First-principles data

HSE06 with spin–orbit coupling gives electrons in KSbO2 in C2/c a S (600 K, doping 1e+18 cm⁻³) of -526 μV K⁻¹, a S (600 K, doping 1e+19 cm⁻³) of -329 μV K⁻¹ and a S (600 K, doping 1e+20 cm⁻³) of -148 μV K⁻¹.
HSE06 with spin–orbit coupling predicts that conduction-band electrons in SrGaGeH in P3m1 has a S (600 K, doping 1e+18 cm⁻³) of -586 μV K⁻¹, a S (600 K, doping 1e+19 cm⁻³) of -388 μV K⁻¹, a S (600 K, doping 1e+20 cm⁻³) of -196 μV K⁻¹ and a S (600 K, doping 1e+21 cm⁻³) of -59 μV K⁻¹.
r2SCAN with spin–orbit coupling predicts that hole-type charge carriers in CaMg3O4 in Cmmm has a S (600 K, doping 1e+18 cm⁻³) of 736 μV K⁻¹, a S (600 K, doping 1e+19 cm⁻³) of 539 μV K⁻¹, a S (600 K, doping 1e+20 cm⁻³) of 346 μV K⁻¹ and a S (600 K, doping 1e+21 cm⁻³) of 184 μV K⁻¹.
HSE06 with spin–orbit coupling gives conduction-band electrons in HP-bismuth trioxide a S (600 K, doping 1e+18 cm⁻³) of -454 μV K⁻¹, a S (600 K, doping 1e+19 cm⁻³) of -260 μV K⁻¹, a S (600 K, doping 1e+20 cm⁻³) of -102 μV K⁻¹ and a S (600 K, doping 1e+21 cm⁻³) of -62 μV K⁻¹.
r2SCAN with spin–orbit coupling gives electrons in In7AlSb8 in F-43m (remark: The undoped crystal's own electrons and holes change the coefficient by 10 μV/K or more up to 10¹⁸ per cm³ at 600 K and up to 10¹⁸ at 900 K, and the second set's often at heavier doping and lower temperature too. Those values hang on the gap, and on giving electrons and holes the same relaxation time. r2SCAN usually makes a gap too narrow. HSE06 gives these bands a gap of 0.38 eV) a S (600 K, doping 1e+18 cm⁻³) of -119 μV K⁻¹ and a S (600 K, doping 1e+19 cm⁻³) of -86 μV K⁻¹.
r2SCAN with spin–orbit coupling predicts that conduction-band electrons in Ag2Al2Te3S in C2 has a S (600 K, doping 1e+18 cm⁻³) of -372 μV K⁻¹, a S (600 K, doping 1e+19 cm⁻³) of -186 μV K⁻¹ and a S (600 K, doping 1e+20 cm⁻³) of -68 μV K⁻¹.
r2SCAN with spin–orbit coupling predicts that conduction-band electrons in CsHSi2O5 in Pnma has a S (600 K, doping 1e+18 cm⁻³) of -495 μV K⁻¹, a S (600 K, doping 1e+19 cm⁻³) of -300 μV K⁻¹ and a S (600 K, doping 1e+20 cm⁻³) of -127 μV K⁻¹.
HSE06 with spin–orbit coupling predicts that hole-type charge carriers in InGa2Sb3 in Cc has a S (600 K, doping 1e+18 cm⁻³) of 452 μV K⁻¹, a S (600 K, doping 1e+19 cm⁻³) of 288 μV K⁻¹ and a S (600 K, doping 1e+20 cm⁻³) of 122 μV K⁻¹.
r2SCAN with spin–orbit coupling gives hole-type charge carriers in zinc orthosilicate phase III a S (600 K, doping 1e+18 cm⁻³) of 749 μV K⁻¹, a S (600 K, doping 1e+19 cm⁻³) of 551 μV K⁻¹, a S (600 K, doping 1e+20 cm⁻³) of 357 μV K⁻¹ and a S (600 K, doping 1e+21 cm⁻³) of 181 μV K⁻¹.
r2SCAN with spin–orbit coupling predicts that conduction-band electrons in Ca2VO3(AsO4) in Cm (remark: The electrons are so heavy that they may hop rather than move in bands, which the calculation assumes) has a S (600 K, doping 1e+18 cm⁻³) of -852 μV K⁻¹, a S (600 K, doping 1e+19 cm⁻³) of -654 μV K⁻¹, a S (600 K, doping 1e+20 cm⁻³) of -455 μV K⁻¹ and a S (600 K, doping 1e+21 cm⁻³) of -256 μV K⁻¹.
HSE06 with spin–orbit coupling predicts that conduction-band electrons in BaAl4O7 in C2/c has a S (600 K, doping 1e+18 cm⁻³) of -474 μV K⁻¹, a S (600 K, doping 1e+19 cm⁻³) of -279 μV K⁻¹ and a S (600 K, doping 1e+20 cm⁻³) of -110 μV K⁻¹.
HSE06 with spin–orbit coupling predicts that conduction-band electrons in SrHfSi3O9 in P-6c2 has a S (600 K, doping 1e+18 cm⁻³) of -494 μV K⁻¹, a S (600 K, doping 1e+19 cm⁻³) of -298 μV K⁻¹ and a S (600 K, doping 1e+20 cm⁻³) of -125 μV K⁻¹.
HSE06 with spin–orbit coupling predicts that electrons in Y2AlF9 in P-3m1 has a S (600 K, doping 1e+18 cm⁻³) of -526 μV K⁻¹, a S (600 K, doping 1e+19 cm⁻³) of -330 μV K⁻¹ and a S (600 K, doping 1e+20 cm⁻³) of -150 μV K⁻¹.
r2SCAN with spin–orbit coupling gives electrons in SrGa2Sb2O7 in R32 a S (600 K, doping 1e+18 cm⁻³) of -672 μV K⁻¹, a S (600 K, doping 1e+19 cm⁻³) of -474 μV K⁻¹, a S (600 K, doping 1e+20 cm⁻³) of -275 μV K⁻¹ and a S (600 K, doping 1e+21 cm⁻³) of -86 μV K⁻¹.
HSE06 with spin–orbit coupling predicts that electrons in Cs2Pt in P63/mmc has a S (600 K, doping 1e+18 cm⁻³) of -734 μV K⁻¹, a S (600 K, doping 1e+19 cm⁻³) of -536 μV K⁻¹, a S (600 K, doping 1e+20 cm⁻³) of -338 μV K⁻¹ and a S (600 K, doping 1e+21 cm⁻³) of -146 μV K⁻¹.
r2SCAN with spin–orbit coupling predicts that holes in ZrCoP in Pnma (remark: The undoped crystal's own electrons and holes change the coefficient by 10 μV/K or more up to 10²¹ per cm³ at 300 K, up to 10²¹ at 600 K and up to 10²¹ at 900 K, and the second set's often at heavier doping and lower temperature too. Those values, of which some even have their sign reversed, hang on the overlap, and on giving electrons and holes the same relaxation time. r2SCAN can close a real gap. HSE06 gives these bands no gap) has a S (600 K, doping 1e+18 cm⁻³) of -24 μV K⁻¹, a S (600 K, doping 1e+19 cm⁻³) of -24 μV K⁻¹, a S (600 K, doping 1e+20 cm⁻³) of -18 μV K⁻¹ and a S (600 K, doping 1e+21 cm⁻³) of 33 μV K⁻¹.